Compound; Symmetry; System; Functional; Remark; Result
HfTa2Mo2C5; C2/m; neutral interstitial C, cell size N_atoms = 30; RPBE; -; mean density of states in a window of roughly ±0.4 eV centred on EF 0.359 states/eV per atom
ordered Hf0.8Zr0.2N; I4/mmm; -; WC; -; mean density of states in a window of roughly ±0.4 eV centred on EF 0.304 states/eV per atom
1T-titanium disulfide; -; Sc substitutional on Ti, biaxial ε∥ = +3% on (0001), 11.1% Sc; PBE+D3(BJ); -; mean density of states in a window of roughly ±0.4 eV centred on EF 0.170 states/eV per atom
titanium aluminide; P-6m2; -; r2SCAN meta-GGA; -; mean density of states in a window of roughly ±0.4 eV centred on EF 1.008 states/eV per atom
dhcp aluminum; -; Pb at a substitutional site (site 1 of 2), 1-in-36 doping, with +2% equibiaxial strain parallel to (0001); PBE+D3(BJ); -; mean density of states in a window of roughly ±0.4 eV centred on EF 0.414 states/eV per atom
LaPt3Si; Pm; neutral Si vacancy, cell size N_atoms = 30; r2SCAN meta-GGA; -; mean density of states in a window of roughly ±0.4 eV centred on EF 0.376 states/eV per atom
CuAl; Pm-3m; -; DFT-LDA; -; mean density of states in a window of roughly ±0.4 eV centred on EF 0.323 states/eV per atom
Au2InGa2; P63/mmc; -; AM05; -; mean density of states in a window of roughly ±0.4 eV centred on EF 0.342 states/eV per atom
niobium diselenide; P6_3/mmc; neutral Se vacancy, cell size N_atoms = 24; GGA-PBE; doubtful; mean density of states in a window of roughly ±0.4 eV centred on EF 0.569 states/eV per atom
TiSnSe4; P-3m1; Zr substituting for Ti, 1 in 4; optB88-vdW; -; mean density of states in a window of roughly ±0.4 eV centred on EF 0.234 states/eV per atom
Sn2GeTe2Se4; -; sheet; GGA-PBE; -; "mean density of states in a window of roughly ±0.4 eV centred on EF 0.324 states/eV per atom; alloy formation energy referenced to the corresponding Sn2GeSe6 and Sn2GeTe6 sheets 9.082 meV/atom"
Zr3PtS4Te4; Pm; neutral Zr vacancy (site 2 of 3), 24-atom cell; r2SCAN+D3(BJ); -; mean density of states in a window of roughly ±0.4 eV centred on EF 0.260 states/eV per atom
Zr5Al2C3; R-3m; neutral C vacancy (site 2 of 2), cell size N_atoms = 30; GGA-PBE; -; mean density of states in a window of roughly ±0.4 eV centred on EF 0.435 states/eV per atom
dinickel silicide; Fm-3m; neutral Si vacancy, cell size N_atoms = 24; r2SCAN meta-GGA; -; mean density of states in a window of roughly ±0.4 eV centred on EF 0.380 states/eV per atom
Ti7Nb3Si6; P-62m; Hf substitutional on Ti (15-fold site), 1 out of 14; r2SCAN meta-GGA; -; mean density of states in a window of roughly ±0.4 eV centred on EF 0.736 states/eV per atom
SnSi5Ge5C; Pm; -; DFT-LDA; -; mean density of states in a window of roughly ±0.4 eV centred on EF 0.125 states/eV per atom